Within r2SCAN, a neutral vacant Ti site (next to 6 N) in Ti₄NbCN₄ [I4/mmm, no. 139] (50-atom simulation cell) is found to have a mean outward NN displacement Δr around the defect of 0.078 Å and a maximum change in position of a host atom of 0.131 Å.
Within r2SCAN, a neutral Nb-on-Co antisite (site 4 of 4) in Mg3NbCo8 [P3m1] (36-atom cell) is found to have a mean outward NN displacement Δr around the defect of 0.070 Å and a maximum change in position of a host atom of 0.111 Å.
Within PBEsol, neutral antisite P on the Cd sublattice in Li₄CdP₂ [R3̄m, no. 166] (28-atom simulation cell) is found to have a mean outward NN displacement Δr around the defect of -0.464 Å and a maximum change in position of a host atom of 0.566 Å.
A neutral Se vacancy (site 2 of 2) in MnCr2GeSe6 [R3] (30-atom cell) was studied in r2SCAN, where its mean outward NN displacement Δr around the defect equals 0.141 Å and its maximum change in position of a host atom equals 0.192 Å.
Within r2SCAN, neutral antisite Sc on the Zn sublattice (site 1 of 3) in ScAu₄Zn₃ [P4/mmm, no. 123] (32-atom simulation cell) is found to have a mean outward NN displacement Δr around the defect of 0.040 Å and a maximum change in position of a host atom of 0.041 Å.
A neutral vacant In site in InGaAl₄Sb₆ [Pm, no. 6] (48-atom simulation cell) was studied in r2SCAN, where its mean outward NN displacement Δr around the defect equals -0.367 Å and its maximum change in position of a host atom equals 0.476 Å.
Within r2SCAN, neutral antisite Sr on the Ba sublattice in ordered Ba₀.₅Sr₀.₁₂₅Ca₀.₃₇₅ [P4/mmm, no. 123] (32-atom simulation cell) is found to have a mean outward NN displacement Δr around the defect of -0.049 Å and a maximum change in position of a host atom of 0.054 Å.
A neutral vacant S site (site 3 of 3) in WMoS₃Se [Imm2, no. 44] (24-atom simulation cell) was studied in r2SCAN+D3(BJ), where its mean outward NN displacement Δr around the defect equals -0.022 Å and its maximum change in position of a host atom equals 0.055 Å.
Within r2SCAN, a neutral vacant Zn site in Cu₃Zn [C2/m, no. 12] (32-atom simulation cell) is found to have a mean outward NN displacement Δr around the defect of -0.040 Å and a maximum change in position of a host atom of 0.053 Å.
Neutral antisite Cr on the Ca sublattice in Ca₂Cr₃O₈ [C2/m, no. 12] (26-atom simulation cell) was studied in r2SCAN, where its mean outward NN displacement Δr around the defect equals -0.160 Å and its maximum change in position of a host atom equals 0.279 Å.
Within r2SCAN, neutral antisite Si on the Sn sublattice (site 4 of 5) in ordered Sn₀.₅Ge₀.₄Si₀.₁ [Cm, no. 8] (30-atom simulation cell) is found to have a mean outward NN displacement Δr around the defect of -0.171 Å and a maximum change in position of a host atom of 0.177 Å.
Within r2SCAN, a neutral Hf vacancy (next to 5 Hf, 5 Pd and 5 Si) in HfPdSi [P21/m] (36-atom cell) is found to have a mean outward NN displacement Δr around the defect of -0.026 Å and a maximum change in position of a host atom of 0.089 Å.
Within r2SCAN, a neutral La vacancy (site 1 of 3) in Ca3La5 [P4/mmm] (32-atom cell) is found to have a mean outward NN displacement Δr around the defect of -0.068 Å and a maximum change in position of a host atom of 1.159 Å.
A neutral vacant Ga site (8-fold site) in Pd₅CuGa₆ [C2/m, no. 12] (36-atom simulation cell) was studied in r2SCAN, where its mean outward NN displacement Δr around the defect equals -0.192 Å and its maximum change in position of a host atom equals 2.459 Å.
Within r2SCAN, a neutral vacant Zr site (site 2 of 3) in Ba₂Zr₆O₁₃ [C2/m, no. 12] (42-atom simulation cell) is found to have a mean outward NN displacement Δr around the defect of 0.337 Å and a maximum change in position of a host atom of 0.586 Å.
Within r2SCAN, a neutral vacant Ge site in CuGeAsTe [R3m, no. 160] (28-atom simulation cell) is found to have a mean outward NN displacement Δr around the defect of -0.153 Å and a maximum change in position of a host atom of 0.312 Å.